Q: What does r²SCAN+rVV10 give for CsMg$_{2}$Hg$_{2}$As$_{3}$ [P$\bar{4}$m2, #115]?
A: The valence-band separation E$_{v1}$ − E$_{v2}$ is 0.00 eV.